We ran DFT-PBE on the (010) surface of Na2PtO2 [Immm] (4.6 Å film) and found that its surface energy is 0.6 J/m².
When a LuCsS2(11-20) slab [R-3m, No. 166] (slab thickness = 5.9 Å) is calculated with DFT-r2SCAN, the surface energy is 0.7 J/m².
We ran DFT-PBE on the (001) surface of Hf2TiC3 [Immm] (14.3 Å film) (remark: doubtful: it includes the strain energy of another functional's geometry) and found that its surface energy is 3.6 J/m².
When the (10-10) surface of In5AlN6 [P31m] (15.6 Å film) is calculated with DFT-PBEsol, the surface energy is 1.5 J/m².
We ran DFT-PBE on a HfSiSe(100) slab [P4/nmm, No. 129] (slab thickness = 8.9 Å) and found that its surface energy is 1.7 J/m².
We ran MACE-MPA-0 (machine-learned potential) on a SnCu2Ag(010) slab [P2_1/m, No. 11] (slab thickness = 4.5 Å) and found that its surface energy is 0.7 J/m².
When an alpha-Ga2O3(0001) slab (slab thickness = 9.0 Å) is calculated with rSCAN (remark: doubtful: it includes the strain energy of another functional's geometry), the surface energy is 1.5 J/m².
When a hexagonal MgCsCl3(11-20) slab (slab thickness = 14.9 Å) is calculated with DFT-PBE, the surface energy is 0.1 J/m².
When a rutile IrO2(001) slab (slab thickness = 7.9 Å) is calculated with DFT-PBEsol, the surface energy is 2.8 J/m².
When an ordered AlP0.75As0.25(010) slab [Cm, No. 8] (slab thickness = 5.9 Å) is calculated with PBE+D3(BJ) (remark: doubtful: it includes the strain energy of another functional's geometry), the surface energy is 1.2 J/m².
When the (001) surface of Ti2NbCN2 [Immm] (13.7 Å film) is calculated with DFT-PBE (remark: doubtful: it includes the strain energy of another functional's geometry), the surface energy is 2.4 J/m².
When an In2Sc2YN5(100) slab [C2/m, No. 12] (slab thickness = 9.5 Å) is calculated with rev-vdW-DF2, the surface energy is 2.3 J/m².